First-principles data

PBEsol at r2SCAN's lattice predicts that a Ga-on-Si substitution next to a P-on-Si substitution (GaSi–PSi) in 4H-SiC (P6_3mc) (4H polytype, charge 0, Cs symmetry, atom: the defect's P, with 4 C as neighbours) has a highest single-atom vibrational wavenumber with all other atoms frozen of 530 cm^-1.